Simulation summary

| formula | case | theory | remark | result |
|---|---|---|---|---|
| bare Si(100) in the p(2×2) buckled-dimer reconstruction | surface Si atom (bonded to 3 Si, and to Zr of the adsorbate; 0.2 Å below the adsorbate-free surface's top heavy atom; one of 2 alike) beside intact adsorbed ZrCl4, coverage = 0.85/nm2 | PBEsol ΔSCF on r²SCAN+rVV10 geometries | its lab check passed, but had no case like this; partly dissociated, with a bond stretched by over 18%; at best metastable, as a reacted form is lower | silicon 2p3/2 ionisation energy referred to the adsorbate-free surface's vacuum level after calibration against a single measured line 103.71 eV; EB(Si 2p3/2) − EB(substrate Si 2p3/2) -0.63 eV |
| clean amorphous InGaZnO₄ surface | Cl atom (in CH3AlCl; bonded to Al) of reacted AlMe2Cl (split into CH3AlCl (on O) and CH3 (on O)), coverage = 0.86/nm2 | r²SCAN on r²SCAN+rVV10 geometries | one small patch, and a learned potential made the glass; other products may be lower | net Bader charge of the chlorine atom in the ground state -0.81 e; Q_Bader of Cl (final state, incl. core-hole charge) -0.03 e; core-hole-induced increase in the adsorbate's Bader electron count (overestimates CT) 0.14 |
| α-quartz SiO2(0001) with 9.7 geminal silanols per nm² | O atom (bonded to Mo) of intact adsorbed MoOCl4, coverage 0.70 per nm² | r²SCAN on r²SCAN+rVV10 geometries | less sure, as electrons probably drifted into a level that the hole pulls down | Q_Bader of O (final state, incl. core-hole charge) -0.44 e; core-hole-induced increase in the adsorbate's Bader electron count (overestimates CT) 0.13 |
| reaction HCOOH* → HCO* + OH* on Ru(0001) precovered with 1.9 (EtCp) per nm² | supercell area of 1.59 nm² | rev-vdW-DF2 | this method missed its lab check on clean surfaces' barriers | activation energy from the adsorbed reactant 0.24 eV |
| wurtzite GaN | antisite Ga on the N sublattice (GaN), total magnetization (μB): 1 for q = +3, 2 for q = +2, metastable minimum for q = +2 | HISS | one charge is never the lowest (negative U) | offset ΔQ of the potential energy curve minima for charge states +3 and +2 10.14 amu^½ Å; largest single-atom relaxation between charge states +3 and +2 1.13 Å |
| an isolated pair of neutral Al and Cd atoms | lowest electronic state found, head-on collision, by centre-of-mass energy | scalar-relativistic CCSD(T) | not checked against measurements | distance of closest approach r0 at E = 1000 eV 0.529 Å; distance of closest approach r0 at E = 3000 eV 0.3576 Å |
| the reaction MoOCl4* + B* → MoOCl3* + BCl* on Mo(110) precovered with 23.2 B per nm² | 1.12 nm² cell | rev-vdW-DF2 | this method puts whole depositions too far uphill; an adsorbed state may be short-lived | energy of reaction with all species adsorbed separately -1.76 eV |
| gaseous RhClBr | name: bromochlororhodium | ωB97X-D3(BJ) | - | harmonic vibrational frequency of mode 1 of 4 (ascending order) 58 cm⁻¹; harmonic vibrational frequency of mode 2 of 4 (ascending order) 59 cm⁻¹; harmonic vibrational frequency of mode 3 of 4 (ascending order) 264 cm⁻¹; harmonic vibrational frequency of mode 4 of 4 (ascending order) 408 cm⁻¹ |